Crystal, System, Method, Shortest W–Mo interatomic distance involving the solute [Å], Bader charge of the W solute [e], Voronoi volume of the W solute [Å3]
W at the Σ13 (510)[001] STGB in bcc Mo, "site of lowest segregation energy, one solute atom per 0.76 nm²", r2SCAN meta-GGA, 2.64, -0.16, 16.0